Simulation summary

| compound | symmetry | system | functional | surface formation energy [J/m^2] |
|---|---|---|---|---|
| PbAs2Te4 | C2/c | (20-1) surface | r2SCAN+rVV10 | 0.33 |